First-principles data

Calculations on Co(tmeda) adsorbed on Si-terminated CoSi2(111) precovered with 2.7 Co per nm² (1.12 nm² cell, tmeda: tetramethylethylenediamine) with r2SCAN+rVV10//rev-vdW-DF2 (remark: the same calculation in rev-vdW-DF2 missed its lab check on clean surfaces; may include the slab's own magnetism) yield an E_f (vs. Co(s), CH4(g), NH3(g), H2(g)) of 4.32 eV and a coverage-induced change in adsorption energy from the clean surface (positive if weaker) of -0.06 eV.